Calculated properties

Crystal	Space group	Method	D<sub>calc</sub> [g/cc]	Formation energy with respect to competing phases [meV per atom]	E<sub>coh</sub> [eV/atom]	experiment
beta-InSe	P63/mmc	r2SCAN+rVV10	5.44	-41	3.33	density = 5.55 g/cm³ (hexagonal)